Calculated properties

## Na3LaO3 in Pm-3m
PBEsol results
calculated band-gap energy: 0.93 eV

## Al4ScW2 in I4/mmm, No. 139
HSE06 results
calculated band-gap energy: 0.00 eV

## CuAu-ordered AlGaN2, at 6 gigapascals
LDA results
calculated band-gap energy: 3.09 eV

## Au2SbSe in Cm, No. 8
HSE06 results
calculated band-gap energy: 0.00 eV

## AlGe2In3S2 in C2, No. 5, at the lattice parameters of AlIn3Si2S2
HSE06 results
calculated band-gap energy: 1.12 eV

## Mo4TiZr in F-43m, No. 216
PBEsol+SOC results
calculated band-gap energy: 0.00 eV

## InGa6P7 in R3m
HSE06 results
calculated band-gap energy: 1.97 eV

## CNNb2Ti2 in Pm, No. 6, at the lattice parameters of Hf2Ti2CN
r²SCAN results
calculated band-gap energy: 0.00 eV